Calculated properties

Calculations on a (0001) slab of rhombohedral TaNb2C2 (tantalum niobium carbide) [R-3m, #166] with r²SCAN yield a workfunction of 4.60 eV. With r²SCAN, we obtain for Sr2Au3Zn5 [Ibam] a density ρ of 8.68 g/cm^3, a ΔE vs. competing phases of 17 meV atom⁻¹, an E_coh of 2.61 eV atom⁻¹ and a DOS at E_F of 0.43 per eV per atom. Calculations on an orthorhombic intermetallic WNi3(001) slab [Pmmn, #59] with RPBE yield an E_ads of CO (RPBE) of -1.606 eV. Calculations on K8Pb3SnCl16 [C2/m] with r2SCAN+rVV10 yield a B_0 of 21 GPa.